Calculated properties

HfWSi (space group Pnma, #62), Mo substitutional on W (MoW), 12.5% Mo doping | hybrid DFT (HSE06) | near-Fermi-level density of states (DOS, window half-width ≈ 0.4 eV): 0.308 states/eV per atom